DFT results

We ran HSE06 on SrZnCl4 (space group I41/a, tetragonal) and found that its E_form is -1.99 eV/atom.
We ran MACE-MPA-0 (machine-learned potential) on ZrGe2S5Te (space group Cm) (remark: doubtful: it includes the strain energy of another functional's geometry) and found that its E_form is -0.54 eV/atom.
When LaAgOSe (space group P4/nmm) is calculated with MACE-MPA-0 (machine-learned potential), the E_form is -2.09 eV/atom.
We ran r2SCAN on K2PF5 (space group I4mm, tetragonal) and found that its E_form is -2.69 eV/atom.
When Ni2PdGe (space group P4/mmm, tetragonal) is calculated with HSE06, the E_form is -0.28 eV/atom.
We ran SevenNet-l3i5 (machine-learned potential) on BaMgSe2 (space group Cmcm, orthorhombic) and found that its E_form is -1.62 eV/atom.
We ran MACE-MPA-0 (machine-learned potential) on BeHg4S4Se (space group R3m, rhombohedral) and found that its E_form is -0.22 eV/atom.
We ran PBEsol on Mo2SbP (space group Pmn21) and found that its E_form is -0.26 eV/atom.